Crystal; Symmetry; Case; Theory; Remark; Result
the aqueous cleavage of the Ge-Si bond of Ge(SiH3)2(OH)-SiH3 (a cluster model of SiGe) by water (helped by NH3); -; 3 further explicit waters, etchant at 1 mol/L, associative path; ωB97M-V/C-PCM//B3LYP-D4; "this method missed its lab check; no saddle was found, so a constrained structure stands in for it"; G(TS2) − G(separated reactants) for the Ge–Si bond-breaking step at 25 °C 121.8 kJ/mol
rhombohedral perovskite LaAlO3; -; defect pair of substitutional F on the O site and the H interstitial, charge 0, atom: O with 2 Al at 1.87 to 1.94 Å and 4 La at 2.34 to 3.15 Å, 2.1 Å from the defect; PBEsol ΔSCF on r²SCAN geometries; such values missed their lab check; O 1s binding energy shift with respect to the pristine bulk -0.36 eV
cubic In2O3; -; defect pair of substitutional Hf on the In site and a vacancy on the O sublattice, In site, CN = 6 (O), d_avg = 2.19 Å, M = 0 μB (q = +3), 1 μB (q = +2); HISS; "the pair isn't bound at some charges; the host also self-traps holes; such barriers missed their lab check, and real ones can be far lower"; height of the crossing point above the initial-state minimum in the configuration coordinate diagram, hole capture at q = +2 1.01 eV
clean (111) surface of iridium; -; "band of the C-H stretch of CH3 bonded to N (the 2nd highest in wavenumber of 3 such; one mode per cell) at the reacting site before the step NMe2* + H* → HNMe2 (earlier: HNMe2 dissociates at a bond to H), cell area 1.0 nm²"; rev-vdW-DF2; such values missed their lab check in r2SCAN+rVV10; harmonic vibrational frequency 2791 cm^-1
process e⁻ + MgH(NiPr2) → MgH + NiPr2⁻ (dissociative attachment, gas phase); -; -; PBE0-D3(BJ)//ωB97X-D3(BJ); not checked against measurements; Eth (thermochemical, 0 K) 2.27 eV
reaction of water with Si(SiH3)3-Br (a cluster model for silicon previously etched with a halogen) that breaks the Si-Br bond in aqueous solution; -; A-type (associative) path, +1 explicit H2O, neat water; LC-ωPBE-D3(BJ)/SMD//B3LYP-D4; "this method missed its lab check; the change with temperature is unreliable; rough, as its top isn't a saddle"; "log₁₀(k_TST/s⁻¹) per bond (pure H₂O, 80 °C) 1.2; log₁₀(k_TST/s⁻¹) per bond (pure H₂O, 160 °C) 2.0"
bare TiN(100) surface; -; "surface N atom (bonded to 5 Ti, and to B of the adsorbate; level with the adsorbate-free surface's top heavy atom) beside the adsorbed product of the step BCl3 → BCl2* + Cl*, 0.86 nm⁻² coverage"; RPBE ΔSCF on r²SCAN+rVV10 geometries; "its lab check passed, but had no case like this; the product may have lower forms"; "N 1s BE (vs. EF, one-point calibration to experiment) 397.51 eV; N 1s binding energy shift relative to the substrate peak 0.29 eV"
SrF2; Fm-3m; CaF2-type, under pure shear stress on (111) along [11-2]; PBEsol; -; τ_true(γ = 21%) 7.58 GPa
Pt(111)/Pca2_1-Hf0.5Zr0.5O2(111)/Pt(111) junction in short circuit; -; 6 cation planes thick, ordered alloy, fcc Pt strained to fit the film, abrupt single-domain model, polarization counted from cubic fluorite, with W in place of all the outermost cations and 1 O added for each outermost cation at its top interface, polarized away from the top interface; PBEsol on r²SCAN+rVV10 geometries; "not checked against measurements; an electrode reconstructed; sensitive to spin; the film became distorted at an interface; an electrode reconstructed in the reference capacitor"; ΔΦBn (top interface, vs. stoichiometric interface) -0.13 eV
cubic InP; F-43m; substitutional Ga on the P site, charge -1, spin 1/2, about C1 symmetry, nucleus: In with 3 P at 2.55 to 2.58 Å and 1 Ga at 2.68 Å, 2.68 Å from the atom with the most spin; HSE06; the isotropic part lacks core polarization; "A_iso(¹¹⁵In) 984 MHz; b(¹¹⁵In) (A∥ = a + 2b) 106 MHz"
rutile TiO2; -; defect pair of substitutional Mg on the Ti site and the H interstitial, charge 0, spin 1/2, about C1 symmetry, nucleus: O with 3 Ti at 1.95 to 1.97 Å, 2.73 Å from the atom with the most spin; HSE06; this charge is never the stable one; "¹⁷O A-tensor eigenvalue of smallest magnitude -2.00 MHz; intermediate-magnitude principal value of the ¹⁷O hyperfine tensor -2.24 MHz; ¹⁷O HFC principal value Aii (greatest in magnitude) -17.4 MHz; core-polarization contribution to the ¹⁷O isotropic hyperfine coupling constant 4.15 MHz"
Ni_5 cluster on monolayer MoTe2; -; lowest-energy isomer identified, without surface reaction; rev-vdW-DF2; "the same calculation in r2SCAN+rVV10 missed its lab check; an atom lies within the surface; includes the cost of raising sunken adatoms to the surface; rests on an intact structure that is metastable against reacting with the surface"; "average adatom–adatom binding energy per atom of the cluster, isolated-adatom reference (positive = attractive) -0.65 eV; binding energy of one atom to the rest of the adsorbed cluster, relative to an isolated adatom (positive if bound) -2.57 eV"
elementary step RhCl(PF3)2* → Rh(PF3)2* + Cl* on Al-covered Rh(211) with 5.6 preadsorbed Al atoms per nm²; -; surface cell area 1.78 nm²; harmonic transition-state theory on rev-vdW-DF2; "this method missed its lab check on clean surfaces' barriers; may be too fast, as any rise to the separated fragments isn't counted"; log10 of the reactive uptake coefficient per gas-surface collision at T = 300 °C 0.0
SnCl4 + HN(CH3)2 → Sn(N(CH3)2)Cl3 + HCl (protonolysis, gas phase); -; -; PBE0-D3(BJ)//ωB97X-D3(BJ); -; ΔrH(298 K) 63.1 kJ/mol
reaction AlI3* → AlI2* + I* on Al-terminated γ-TiAl(110) precovered with 17.5 Al per nm²; -; surface cell area 1.37 nm²; rev-vdW-DF2; -; "breaking Al-I bond distance at the TS 2.86 Å; rigid-slab imaginary frequency at the first-order saddle point, given as a positive number 25 cm^-1; net Bader charge of the adsorbate at the transition state -1.07 e; ΔE_ZPE‡ for the forward reaction -0.01 eV"
m-ZrO2; -; substitutional As on the O site, 3-fold Zr-coordinated O site, mean distance 2.09 Å, total magnetic moment 0 μB for q = +3 and 1 μB for q = +2, metastable configuration for q = +3; HSE06 + one-dimensional multiphonon theory; "it has rearranged away from the named sites; one charge is never the lowest (negative U); other routes probably dominate; such values missed their lab check badly, and real capture can be far faster"; "electron capture cross section by direct multiphonon emission at 300 K for the defect in charge state +3 6.2e-18 cm²; electron capture cross section by direct multiphonon emission at 150 K for the defect in charge state +3 7.3e-18 cm²; electron capture cross section by direct multiphonon emission at 450 K for the defect in charge state +3 8.9e-18 cm²; Cn (300 K, direct multiphonon capture, defect charge q = +3 before capture) 4.1e-11 cm³/s; activation energy of the electron capture cross-section near 300 K, charge state +3 0.01 eV"
amorphous Ga-Zn oxide (Ga:Zn = 1:2); -; "Ga atom (neighbours O at 1.85, 1.87 and 1.91 Å; H at 1.58 Å; nearest metal Zn at 2.96 Å; 1.58 Å from the defect) at an O vacancy holding two H (charge +2; as one H on metal and a hydroxyl; the missing O was bonded to 1 Ga and 3 Zn; nearest metals Ga at 1.7 Å, Zn at 2.3 Å, Zn at 2.8 Å, Zn at 3.0 Å and Zn at 3.4 Å)"; r²SCAN; "such values missed their lab check; a learned potential made the glass"; "⁷¹Ga C_Q -18.7 MHz; electric-field-gradient (EFG) asymmetry η 0.75"
zircon-type ZrSiO4; -; substitutional Rh on the Si site; HSE06; -; upper limit of the stable charge-state range 2 e
reaction Co(tmeda)Cl2* → CoCl2* + tmeda* on Co/Si-terminated CoSi(100) precovered with 20.5 Co per nm²; -; 1.56 nm² cell, tmeda: tetramethylethylenediamine; harmonic transition-state theory on RPBE//rev-vdW-DF2; "may include the slab's own magnetism; an adsorbed state may be short-lived; it may split as it lands; only an estimate, as no saddle converged; may be too fast, as any rise to the separated fragments isn't counted"; "log10 of the forward rate coefficient in s⁻¹ at 200 °C 13.0; log10 of the forward rate coefficient in s⁻¹ at 300 °C 13.1; log10 of the forward rate coefficient in s⁻¹ at 400 °C 13.1"
F⁻ attack on an AlCl2(H2O)-NHAl(OH)2(H2O) cluster representing AlN with Al–N bond rupture in aqueous medium; -; 3 additional explicit water molecules, 1 M etchant, pathway in which the metal first binds the incoming group; LC-ωPBE-D3(BJ)/SMD//B3LYP-D4; "this method missed its lab check; the metal has fewer neighbors than in many solids, so may react far more easily than its film; the metal may hold too few waters; ωB97M-V's barriers on metals are below measured ones; forms with a further bridge, which can be much lower, were left out"; "free energy of activation ΔG_act (25 °C, max. rise from reactants or any prior minimum) 59.8 kJ/mol; log10 of the Eyring rate constant per bond (s⁻¹) at 25 °C and 1 M etchant 2.3"
SiO2 layer on the (001) surface of silicon; -; "O atom (bonded to 2 Si at 1.61 to 1.62 Å with an angle of 138°; 3.8 Å from the defect's centre; 0.3 Å into the Si from the interface) at C on Si's site with added H (charge 0; spin moment 1 μB; 3.7 Å into the Si from the interface) in a stack"; r²SCAN ΔSCF on HSE06 geometries; "atoms' shifts narrowly missed their lab check; one small model of the interface; the mean of any spin-split line; includes this model's interface dipole"; O 1s BE shift (reference: mean peak position inside the amorphous SiO2, defect absent) -1.03 eV
cristobalite-like GeSe2; I-42d; substitutional Pb on the Ge site; G0W0 from r²SCAN + r²SCAN+rVV10 relaxation energies; "spin-orbit coupling matters here, and is left out; not converged with the cell's size; not checked against measurements"; ε(0/2−) − Ev 1.74 eV
HCOOH adsorbed on the Ru(10-15) surface precovered with 5.9 × 10^14 C2H5/cm²; -; surface cell area 1.35 nm²; rev-vdW-DF2; "the layer rearranges into a higher form than its reference, and a lower one may exist; the layer has a lower arrangement that the search missed; the search may have missed a lower arrangement of the layer"; "net QTAIM charge on the adsorbate -0.10 e; adsorption-induced work function shift Δφ -0.29 eV; highest-frequency harmonic mode of the adsorbate 3009 cm^-1"
beta-Ga2O3; C2/m; substitutional K on the Ga site, octahedral Ga site, -2 charge state, free-carrier scattering neglected, defect concentration 1×10²⁰ cm⁻³; PBEsol (partly with r²SCAN force constants) + T-matrix and Boltzmann transport; "the same calculation in r2SCAN missed its lab check on dopants that give free carriers; the defect's scattering is probably a little low; the longest shear waves are probably too slow"; mean inverse phonon lifetime at 1 THz from defect-induced force-constant changes alone 1.1 ns⁻¹